Simulation summary

Within HSE06 on r2SCAN geometries, an O atom (bonded to 1 Ga and 2 Zn; 3.20 Å from the defect) at an O vacancy (charge 0; the missing O was bonded to 2 Ga and 2 Zn; nearest metals Ga at 1.4 Å, Zn at 1.6 Å, Zn at 2.3 Å, Ga at 2.4 Å and Zn at 3.5 Å) in amorphous InGaZnO₄ (a-InGaZnO₄) (remark: such values missed their lab check; a learned potential made the glass) is found to have a C_Q (e²qQ/h) of ¹⁷O of 5.44 MHz.